Simulation summary

## amorphous InGaZnO4 of low density (5.53 g/cm³), Ga atom (bonded to 4 O at 1.82 to 1.87 Å), defect-free, quenched sample 5
LAK on r2SCAN geometries results
remark: such values missed their lab check; a learned potential made the glass
quadrupole coupling C_Q of ⁷¹Ga: 18.0 MHz